Crystal	Case	Functional	Remark	Result
indium zinc oxide (amorphous, 1 In per 2 Zn)	O atom (neighbours Zn at 1.92 Å (which has 4 O), Zn at 1.97 Å (4 O), Zn at 1.99 Å (4 O), In at 2.22 Å (6 O); 3.55 Å from the defect) at an O vacancy (charge 0; the missing O was bonded to 4 Zn; nearest metals Zn at 1.6 Å, Zn at 1.7 Å, Zn at 1.8 Å, Zn at 2.4 Å and Zn at 3.4 Å)	LAK on r²SCAN geometries	such values missed their lab check; a learned potential made the glass; the sign means little, as η is near 1	oxygen-17 quadrupolar coupling C_Q 1.37 MHz; quadrupolar asymmetry 0.88
indium zinc oxide (amorphous, 1 In per 5 Zn)	O atom (bonded to 1 In and 3 Zn; 3.74 Å from the defect) at interstitial H (charge +1; as a hydroxyl; nearest metals Zn at 2.2 Å, Zn at 2.4 Å, Zn at 2.5 Å, Zn at 2.6 Å and Zn at 3.0 Å)	r2SCAN	such values missed their lab check; a learned potential made the glass; includes a lasting rearrangement of the glass	oxygen-17 quadrupolar coupling C_Q -0.92 MHz; quadrupolar asymmetry 0.22
amorphous 1:4:1 indium-gallium-zinc oxide	O atom (bonded to 2 Ga and 1 Zn at 1.77 to 1.95 Å), defect-free, melt-quenched sample 6	r²SCAN with semicore states	such values missed their lab check; a learned potential made the glass	oxygen-17 quadrupolar coupling C_Q 4.05 MHz
amorphous 2:3:1 indium-gallium-zinc oxide	O atom (bonded to 1 In and 2 Ga; to 2 In and 2 Ga without the defect; 3.36 Å from the defect) at an O vacancy (charge +2; the missing O was bonded to 2 In and 2 Ga; nearest metals Ga at 2.2 Å, In at 2.4 Å, In at 2.5 Å, Ga at 3.0 Å and Ga at 3.3 Å)	HSE06 on r²SCAN geometries	such values missed their lab check; a learned potential made the glass	oxygen-17 quadrupolar coupling C_Q -2.77 MHz
amorphous 5:1:6 indium-gallium-zinc oxide	O atom (neighbours In at 2.03 Å (which has 5 O), In at 2.08 Å (3 O), In at 2.09 Å (5 O); 2.55 Å from the defect) at an O vacancy (charge 0; the missing O was bonded to 3 In; nearest metals In at 1.5 Å, In at 2.2 Å, In at 2.6 Å, In at 3.5 Å and Zn at 3.5 Å)	r2SCAN	such values missed their lab check; a learned potential made the glass; includes a lasting rearrangement of the glass	oxygen-17 quadrupolar coupling C_Q 6.10 MHz; quadrupolar asymmetry 0.40
indium gallium oxide (amorphous, 3 In per 1 Ga)	O atom (bonded to 2 In and 1 Ga; 3.11 Å from the defect) at an O vacancy with one H 2.3 Å away (charge -1; as H on metal; the missing O was bonded to 4 In; the metals nearest to the vacant site are Ga at 1.6 Å, In at 2.2 Å, In at 2.3 Å, In at 2.6 Å and In at 3.7 Å)	LAK on r²SCAN geometries	such values missed their lab check; a learned potential made the glass; it may ionize in a larger cell; metals trap two of the electrons, and in HSE06 such forms are almost never as stable as charge +1	oxygen-17 quadrupolar coupling C_Q 4.82 MHz
amorphous 10:1:1 indium-gallium-zinc oxide	O atom (bonded to 3 In and 1 Ga at 1.86 to 2.61 Å), defect-free, melt-quenched sample 5	r²SCAN with semicore states	such values missed their lab check; a learned potential made the glass	oxygen-17 quadrupolar coupling C_Q 2.57 MHz
indium gallium oxide (amorphous, 1 In per 5 Ga)	O atom (bonded to 3 Ga; 3.02 Å from the defect) at an O vacancy holding one H (charge -1; as H on metal; the missing O was bonded to 3 Ga; nearest metals Ga at 1.9 Å, Ga at 2.1 Å, Ga at 2.2 Å, Ga at 3.2 Å and Ga at 3.3 Å)	HSE06 on r²SCAN geometries	such values missed their lab check; a learned potential made the glass; metals trap two of the electrons, and in HSE06 such forms are almost never as stable as charge +1	oxygen-17 quadrupolar coupling C_Q 5.04 MHz
indium gallium oxide (amorphous, 1 In per 1 Ga)	O atom (bonded to 2 In and 1 Ga; 3.48 Å from the defect) at interstitial H (charge -1; as H on metal; nearest metals Ga at 1.8 Å, In at 1.9 Å, In at 3.0 Å, In at 3.6 Å and In at 3.7 Å)	LAK on r²SCAN geometries	such values missed their lab check; a learned potential made the glass; usually not the lowest form at this charge; includes a lasting rearrangement of the glass; the sign means little, as η is near 1	oxygen-17 quadrupolar coupling C_Q -3.96 MHz
indium gallium oxide (amorphous, 1 In per 2 Ga)	O atom (bonded to 1 In and 2 Ga; 2.60 Å from the defect) at an O vacancy holding one H (charge -1; as H on metal; the missing O was bonded to 3 Ga; nearest metals Ga at 2.0 Å, Ga at 2.0 Å, Ga at 2.6 Å, In at 3.2 Å and Ga at 3.3 Å)	LAK on r²SCAN geometries	such values missed their lab check; a learned potential made the glass; metals trap two of the electrons, and in HSE06 such forms are almost never as stable as charge +1	oxygen-17 quadrupolar coupling C_Q 4.73 MHz
indium gallium oxide (amorphous, 2 In per 1 Ga)	O atom (bonded to 3 In and 1 Ga; 3.95 Å from the defect) at an O vacancy holding two H (charge 0; as two H on metals; the missing O was bonded to 4 In; nearest metals In at 2.2 Å, In at 2.2 Å, In at 2.3 Å, In at 2.4 Å and Ga at 3.7 Å)	LAK on r²SCAN geometries	such values missed their lab check; a learned potential made the glass	oxygen-17 quadrupolar coupling C_Q -2.07 MHz
amorphous In-Ga-Zn oxide (In:Ga:Zn = 3:2:1)	O atom (bonded to 2 In and 2 Ga; to 1 In and 2 Ga without the defect; 2.71 Å from the defect) at interstitial H (charge -1; as H on metal; nearest metals In at 1.8 Å, In at 1.9 Å, Ga at 2.9 Å, Ga at 3.0 Å and Ga at 3.1 Å)	LAK on r²SCAN geometries	such values missed their lab check; a learned potential made the glass; usually not the lowest form at this charge; includes a lasting rearrangement of the glass	oxygen-17 quadrupolar coupling C_Q 2.09 MHz
In2O3 in the amorphous state	O atom (neighbours In at 2.16 Å (which has 5 O), In at 2.19 Å (5 O), In at 2.24 Å (5 O); 2.52 Å from the defect) at an O vacancy with one H 3.3 Å away (charge -1; as H on metal; the missing O was bonded to 3 In; the metals nearest to the vacant site are In at 1.4 Å, In at 1.9 Å, In at 2.3 Å, In at 3.1 Å and In at 3.8 Å)	LAK on r²SCAN geometries	such values missed their lab check; a learned potential made the glass; metals trap two of the electrons, and in HSE06 such forms are almost never as stable as charge +1	oxygen-17 quadrupolar coupling C_Q 4.11 MHz; quadrupolar asymmetry 0.57
amorphous In-Zn oxide (In:Zn = 5:1)	O atom (bonded to 4 In; 3.58 Å from the defect) at interstitial H (charge +1; as a hydroxyl; nearest metals Zn at 2.5 Å, Zn at 2.5 Å, In at 2.7 Å, In at 2.7 Å and In at 2.8 Å)	LAK on r²SCAN geometries	such values missed their lab check; a learned potential made the glass; the sign means little, as η is near 1	oxygen-17 quadrupolar coupling C_Q 1.02 MHz
amorphous 1:3:2 indium-gallium-zinc oxide	O atom (bonded to 2 Ga and 1 Zn at 1.83 to 1.96 Å), defect-free, melt-quenched sample 8	LAK on r²SCAN geometries	such values missed their lab check; a learned potential made the glass	oxygen-17 quadrupolar coupling C_Q 5.49 MHz
amorphous 2:1:2 indium-gallium-zinc oxide	O atom (bonded to 2 Ga and 1 Zn; 2.68 Å from the defect) at an O vacancy (charge 0; the missing O was bonded to 2 In and 1 Zn; nearest metals In at 1.7 Å, In at 1.9 Å, Zn at 2.0 Å, Zn at 2.9 Å and Ga at 3.6 Å)	LAK on r²SCAN geometries	such values missed their lab check; a learned potential made the glass	oxygen-17 quadrupolar coupling C_Q 5.85 MHz